Simulation summary

Crystal; Symmetry; System; lab value; Theory; Result
ordered Cs0.5Rb0.5H; P4/mmm; -; -; HSE06; calculated band gap 3.49 eV
Mg10Pd11Au2; I4/mmm; -; -; r2SCAN; "density 8.25 g/cm³; energy above competing phases 34 meV/atom; cohesive energy 3.65 eV/atom; states at Fermi level 0.32 per eV per atom"
chalcopyrite CdGeP2; -; -; band gap = 1.8 eV (0 K); r²SCAN+rVV10; calculated band gap 1.31 eV
GdNpO4; P4/mmm; -; -; PET-OMat, on slabs that it relaxed and DFT didn't; "mean surface energy of the equilibrium shape, from slabs that a learned potential alone relaxed 0.57 J/m²; share of the equilibrium shape on its main form of face, from slabs that a learned potential alone relaxed 100 %; flatness of the equilibrium shape, from slabs that a learned potential alone relaxed 1; elongation of the equilibrium shape, from slabs that a learned potential alone relaxed 1.01; sphericity of the equilibrium shape, from slabs that a learned potential alone relaxed 0.85"
Na4CO4; C2/c; F on O's site; -; HSE06; defect's acceptor level by HSE06, above the valence-band top 4.89 eV
MoC/HfO2 (2.2 nm)/SiO2 (1 nm) gate stack with 2 Y in the cap plane and 1 Ta plus 3 Ti in the contact plane; -; -; -; VASP (PBE); "threshold voltage 0.249 V; log10 of the gate leakage -7.26 A/cm²; effective work function 4.48 eV"
Ca2MgAs2; Cmc21; -; -; r²SCAN+rVV10; volume 25.0 Å³/atom
Mg3Hf3Pd2; P4/mmm; -; -; PBEsol; "density 8.92 g/cm³; states at Fermi level 0.57 per eV per atom"
Nb2NiSi2; Cm; interstitial He; -; r2SCAN; "binding energy of one added He atom -2.62 eV; volume that one added He atom takes up 5.0 Å³; change of the cell's net moment with one He atom added 0.00 μB"
CuAlSiTe4; I-4; -; -; HSE06; calculated band gap 1.60 eV
ThAl3; P63/mmc; -; -; r2SCAN; magnetic moment 0.00 μB/atom
Si: the Si(001) surface with 4 O added, structure 8f2df3; -; -; -; our DFT code (PBEsol); energy from the start -2.59 eV
CrTh2N3; Immm; -; density = 10.623 g/cm³ (U2CrN3 type, X-ray density); r²SCAN+rVV10; "density 10.63 g/cm³; energy above competing phases -98 meV/atom; cohesive energy 6.82 eV/atom; states at Fermi level 0.12 per eV per atom"
Li2PdO3; C2/m; (131) surface plane; -; r2SCAN; ionization potential 5.38 eV
BN: monolayer hexagonal BN with 3 C added and 2 N removed, structure 34c524; -; -; -; our DFT code (PBEsol); energy from the start -4.31 eV
Hf2Pb2B; P-3m1; (0001) surface plane; -; r2SCAN; work function 4.89 eV
Sr2BiI; R-3m; hydrogen interstitial; -; r²SCAN+rVV10, against HSE06's band edges; "defect's deepest level, from the nearer band edge 0.47 eV; defect's donor level, below the conduction-band bottom 1.09 eV; defect's acceptor level, above the valence-band top 0.47 eV"
Be4P6N12S; P1; -; -; r2SCAN; volume 10.7 Å³/atom
CaBeF4; I41/a; -; -; r²SCAN+rVV10; "density 3.24 g/cm³; cohesive energy 5.54 eV/atom"
Ir3ZnB2; I-4m2; -; -; r2SCAN; "density 15.59 g/cm³; energy above competing phases 10 meV/atom; cohesive energy 6.14 eV/atom; states at Fermi level 0.33 per eV per atom"
K2NiF4-type Cs2CdCl4; I4/mmm; gap: HSE06; -; the Bethe-Salpeter equation (on r²SCAN's bands, from HSE06's gap); photon energy of the first bright exciton (counted from HSE06's gap) 4.13 eV
BaCd2Sb2; P-3m1; (0001) surface plane; -; r²SCAN+rVV10; surface energy 0.51 J/m2
Na3YIBr5; Fdd2; temperature: 1200; -; PET-MAD, by classical dynamics at 300 K; linear thermal expansion at 300 K in dynamics under a universal potential 48.5 10⁻⁶/K
Li3FeO4; Cmmm; -; -; r²SCAN+U; "largest atomic moment 2.53 μB; magnetisation 0.00 T; size of the spin polarisation at Fermi level 0.0 %; lead of parallel spins over the best other order -5 meV per magnetic atom"
AcPt; Pm-3m; -; -; PBE; "density 12.89 g/cm³; energy above competing phases 145 meV/atom; cohesive energy 5.60 eV/atom; states at Fermi level 0.67 per eV per atom"
GaAs:Ge ([Ge] = 2.2×10¹³ cm⁻³, ε = +0.6%); -; -; -; effective-mass theory with HSE06 parameters and dopant level; "binding energy 25.9 meV; rms radius 3.67 nm"
ZnCo2Al2O7; R3m; -; -; r2SCAN; magnetic moment 0.00 μB/atom
CaDySi2; Pmmn; -; -; r2SCAN; volume 22.4 Å³/atom
Cu4AuSc5O10; P-1; -; -; HSE06; volume 13.0 Å³/atom
LaCu2P2; I4/mmm; (103) surface plane; -; learned potential, on a structure that it relaxed and DFT didn't; "adsorption energy of H by a learned potential, on a structure that it relaxed and DFT didn't -0.30 eV; adsorption energy of CH3 by a learned potential, on a structure that it relaxed and DFT didn't 0.34 eV; adsorption energy of H less that of CH3 by a learned potential, on a structure that it relaxed and DFT didn't -0.64 eV"
InCl; P4/nmm; -; -; r²SCAN+rVV10; calculated band gap 2.47 eV
TlBiCl6; C2/m; -; -; vdW-DF3-opt2; density 4.59 g/cm³